Computed values

r2SCAN+SOC gives PbZrN2 (space group R-3m) a heat of formation of -0.69 eV atom⁻¹. DFT-PBEsol gives MgGeTl2In2O8 (space group Cm) a heat of formation of -1.43 eV atom⁻¹. DFT-PBEsol predicts that tetragonal Ti<sub>3</sub>Mn<sub>2</sub>Pd (space group P4/mmm, No. 123) has a heat of formation of -0.46 eV atom⁻¹. DFT (LDA) predicts that rhombohedral MgZn<sub>4</sub>S<sub>3</sub>Se<sub>2</sub> (space group R3m, No. 160) (remark: doubtful: it includes the strain energy of another functional's geometry) has a heat of formation of -0.87 eV atom⁻¹. RPA@PBEsol gives tetragonal RuNiAl<sub>2</sub> (space group P4/mmm, No. 123) (remark: doubtful: it includes the strain energy of another functional's geometry) a heat of formation of -0.67 eV atom⁻¹. DFT-r2SCAN gives tetragonal Ti<sub>3</sub>Fe<sub>4</sub>Sn (space group P4/mmm, No. 123) a heat of formation of -0.08 eV atom⁻¹. PET-MAD-S 1.6 (machine-learned potential) gives hexagonal Mg<sub>3</sub>Y<sub>3</sub>RhAgAu (space group P-6, No. 174) a heat of formation of -0.58 eV atom⁻¹. vdW-DF3-opt1 gives rhombohedral Zr<sub>4</sub>CuZnGa<sub>2</sub> (space group R-3m, No. 166) (remark: doubtful: it includes the strain energy of another functional's geometry) a heat of formation of -0.38 eV atom⁻¹. DFT (LDA) predicts that TlCuSe (space group P4/nmm) has a heat of formation of -0.18 eV atom⁻¹. Measurements on it find a formation enthalpy of -81.37 kJ/mol (298 K, EMF). DFT-PBEsol gives orthorhombic YNiSn<sub>2</sub> (space group Cmcm, No. 63) a heat of formation of -0.58 eV atom⁻¹. PET-MAD-S 1.6 (machine-learned potential) gives GeSe (space group Pm-3m) a heat of formation of 0.30 eV atom⁻¹. As measured, GeSe (Pnma) has a formation enthalpy of -50.3 kJ/mol (298.15 K, fluorine combustion calorimetry). rMS-RPBEl predicts that trigonal PtSn<sub>4</sub>S<sub>10</sub> (space group P-3m1, No. 164) (remark: doubtful: it includes the strain energy of another functional's geometry) has a heat of formation of -0.27 eV atom⁻¹.